Simulation summary

r2SCAN+rVV10 run on POCl3 (Pnma) finished: bandgap pressure coefficient αP = 8.7 meV/GPa, computed ∂Eg/∂(ln V) = -0.09 eV, computed direct-gap volume deformation potential aV = -0.09 eV, K = 10.7 GPa
r2SCAN+rVV10 run on NiN2Se2 (C2/m) finished: bandgap pressure coefficient αP = -75.6 meV/GPa, computed ∂Eg/∂(ln V) = 0.96 eV, computed direct-gap volume deformation potential aV = -0.30 eV, K = 12.7 GPa
r2SCAN+U run on MnAsO4 (P21/c) finished: bandgap pressure coefficient αP = -6.2 meV/GPa, computed ∂Eg/∂(ln V) = 0.39 eV, computed direct-gap volume deformation potential aV = 1.33 eV, d ln M/d ln V = 0.12, K = 63.1 GPa
r²SCAN run on Na5MoO4N (Cmcm, No. 63) finished: bandgap pressure coefficient αP = 19.2 meV/GPa, computed ∂Eg/∂(ln V) = -1.22 eV, computed direct-gap volume deformation potential aV = -1.31 eV, K = 63.8 GPa